Calculated properties

1. P-4m2 AlInP2(001) [zincblende (100)] on I-4 Cu2ZnSnS4(001), fit 2: r2SCAN+rVV10 work of separation W$_{sep}$ 2.22 J/m², minimum interfacial distance 2.24 angstrom, interfacial dipole energy -0.441 eV
2. DyH$_{2}$ (110) on an InGaSb$_{2}$ (112) [zincblende (110)] substrate: r2SCAN+rVV10 with HSE06 band edges (remark: this method failed a lab check: a barrier's change between two metals on one substrate; 4f levels left out) Schottky barrier height for electrons -0.258 eV, Schottky barrier height for holes 0.371 eV
3. BiITe/PtSe$_{2}$ heterobilayer: r2SCAN+rVV10 binding energy per unit area 13.3 meV/Å^2, interlayer spacing 3.52 angstrom, interface dipole potential step -0.110 eV
4. PbBi2Te4 on GeSe: HSE06 with r2SCAN's spin-orbit shift (remark: unreliable, as it has next to no gap) computed E$_{g}$(bottom layer) 1.82 eV